{"formula": "two-atom system of uncharged F and Zr in free space", "case": "lowest electronic state found, spin-unrestricted", "xc": "scalar-relativistic PBE0", "remark": "unlike r2SCAN's", "net number of unpaired spins (1.2 Å apart)": 1, "net number of unpaired spins (1.5 Å apart)": 1, "net number of unpaired spins (1.6 Å apart)": 1}
{"formula": "an isolated pair of neutral Al and Rh atoms", "case": "lowest electronic state found, spin-unrestricted", "xc": "scalar-relativistic CCSD(T)", "remark": "unlike r2SCAN's", "net number of unpaired spins (0.4 Å apart)": 0.00, "net number of unpaired spins (0.45 Å apart)": 0.00, "net number of unpaired spins (0.5 Å apart)": 0.00, "net number of unpaired spins (1 Å apart)": 0.00}
{"formula": "two-atom system of uncharged Mo and Tc in free space", "case": "lowest electronic state found, spin-unrestricted", "xc": "scalar-relativistic r2SCAN", "remark": "spin-contaminated, so the true ground state's may differ", "net number of unpaired spins (0.4 Å apart)": 1, "net number of unpaired spins (0.8 Å apart)": 1, "net number of unpaired spins (1.2 Å apart)": 1, "net number of unpaired spins (1.8 Å apart)": 1, "net number of unpaired spins (2 Å apart)": 1}
{"formula": "two-atom system of uncharged As and I in free space", "case": "lowest electronic state found, spin-unrestricted", "xc": "scalar-relativistic LDA", "remark": "unlike r2SCAN's", "net number of unpaired spins (0.35 Å apart)": 2, "net number of unpaired spins (0.4 Å apart)": 2, "net number of unpaired spins (0.6 Å apart)": 2}
{"formula": "two-atom system of uncharged Na and Pd in free space", "case": "lowest electronic state found, spin-unrestricted", "xc": "scalar-relativistic r2SCAN", "net number of unpaired spins (2.2 Å apart)": 1}
{"formula": "two-atom system of uncharged Rb and Re in free space", "case": "lowest electronic state found, spin-unrestricted", "xc": "scalar-relativistic r2SCAN", "net number of unpaired spins (2.8 Å apart)": 4, "net number of unpaired spins (3 Å apart)": 4}
{"formula": "an isolated pair of neutral Be and Kr atoms", "case": "lowest electronic state found, spin-unrestricted", "xc": "scalar-relativistic r2SCAN", "net number of unpaired spins (1.4 Å apart)": 0.00, "net number of unpaired spins (1.5 Å apart)": 0.00, "net number of unpaired spins (1.6 Å apart)": 0.00, "net number of unpaired spins (1.8 Å apart)": 0.00, "net number of unpaired spins (2 Å apart)": 0.00, "net number of unpaired spins (2.2 Å apart)": 0.00}
{"formula": "two-atom system of uncharged Ge and Ag in free space", "case": "lowest electronic state found, spin-unrestricted", "xc": "scalar-relativistic r2SCAN", "net number of unpaired spins (0.7 Å apart)": 1, "net number of unpaired spins (0.8 Å apart)": 1, "net number of unpaired spins (0.9 Å apart)": 1, "net number of unpaired spins (1 Å apart)": 3, "net number of unpaired spins (1.1 Å apart)": 3, "net number of unpaired spins (1.2 Å apart)": 3}
{"formula": "two-atom system of uncharged Ar and Ba in free space", "case": "lowest electronic state found, spin-unrestricted", "xc": "scalar-relativistic PBE0", "remark": "unlike r2SCAN's", "net number of unpaired spins (1 Å apart)": 0.00, "net number of unpaired spins (1.2 Å apart)": 2, "net number of unpaired spins (1.3 Å apart)": 2, "net number of unpaired spins (1.5 Å apart)": 0.00}
{"formula": "two-atom system of uncharged Sc and Ba in free space", "case": "lowest electronic state found, spin-unrestricted", "xc": "scalar-relativistic CCSD(T)", "remark": "unlike r2SCAN's", "net number of unpaired spins (0.4 Å apart)": 3, "net number of unpaired spins (0.45 Å apart)": 1}
{"formula": "two-atom system of uncharged He and Ar in free space", "case": "lowest electronic state found, spin-unrestricted", "xc": "scalar-relativistic MP2", "remark": "unlike r2SCAN's", "net number of unpaired spins (0.125 Å apart)": 2}
{"formula": "two-atom system of uncharged Mg and Pb in free space", "case": "lowest electronic state found, spin-unrestricted", "xc": "scalar-relativistic r2SCAN", "net number of unpaired spins (0.25 Å apart)": 0.00, "net number of unpaired spins (0.3 Å apart)": 0.00, "net number of unpaired spins (0.35 Å apart)": 0.00, "net number of unpaired spins (0.4 Å apart)": 0.00, "net number of unpaired spins (0.45 Å apart)": 0.00, "net number of unpaired spins (0.5 Å apart)": 0.00}
{"formula": "two-atom system of uncharged Sc and Sn in free space", "case": "lowest electronic state found, spin-unrestricted", "xc": "scalar-relativistic r2SCAN", "remark": "spin-contaminated, so the true ground state's may differ", "net number of unpaired spins (0.25 Å apart)": 1, "net number of unpaired spins (2.4 Å apart)": 1}
{"formula": "an isolated pair of neutral Ar and V atoms", "case": "lowest electronic state found, spin-unrestricted", "xc": "scalar-relativistic r2SCAN", "net number of unpaired spins (1.1 Å apart)": 5, "net number of unpaired spins (1.2 Å apart)": 3, "net number of unpaired spins (1.3 Å apart)": 5, "net number of unpaired spins (1.4 Å apart)": 5, "net number of unpaired spins (1.5 Å apart)": 5, "net number of unpaired spins (1.6 Å apart)": 5}
{"formula": "an isolated pair of neutral B and Ti atoms", "case": "lowest electronic state found, spin-unrestricted", "xc": "scalar-relativistic CCSD(T)", "remark": "unlike r2SCAN's", "net number of unpaired spins (0.15 Å apart)": 1, "net number of unpaired spins (0.2 Å apart)": 1}
{"formula": "an isolated pair of neutral Zr and Rh atoms", "case": "lowest electronic state found, spin-unrestricted", "xc": "scalar-relativistic r2SCAN", "remark": "spin-contaminated, so the true ground state's may differ", "net number of unpaired spins (0.4 Å apart)": 1}